Calculated properties

| Crystal | Space group | Case | Theory | Cell volume per atom [A^3/atom] |
|---|---|---|---|---|
| CuAuCdGeS3Te | P1 | - | PBEsol | 22.4 |
| Al8As7Sb | P-4m2 | - | LDA | 23.2 |
| CoPdCu2N | P4/mmm | -3% biaxial strain in the (001) plane | SCAN+rVV10 | 10.6 |
| Ca4Si2Se7S | #6 | +0.8% isotropic strain within the (100) plane | r2SCAN | 25.9 |